Calculated properties

[HSE06] CdZnHg2STe3 (Amm2): CBM effective mass = 0.07 m0
[SOGGA] CsPH2 (Imm2): CBM effective mass = 0.62 m0